orthorhombic Zn₂MgO₃ (space group Cmc2₁, #36), Cmc21 configuration, 33% heteroatomic pairs by rigid-ion Morse (force field) => total energy minus that of the Cmc21 configuration in which 56% of pairs are unlike 0.322 meV per atom